First-principles data

Calculations on GdInTeSe (R3m, rhombohedral) with r²SCAN+rVV10 shifted to the HSE06 gap yield a theoretical blueshift of the absorption onset from the bandgap of 0.92 eV, a direct absorption edge (α = 10 μm⁻¹) of 2.34 eV, an α at 589 nm (direct transitions only) of 6.4 per μm and an ideal solar cell efficiency η (thickness L = 0.5 μm, direct absorption) of 11.7 %.
With r2SCAN, we obtain for AgAuZn14 (Amm2, orthorhombic) a real part of the dielectric function at 633 nm of -33 and an ε″(633 nm) of 35.